- 1T-VTe2: DFT-LDA (remark: doubtful; without LO-TO splitting) highest Γ-point phonon frequency 292 cm^-1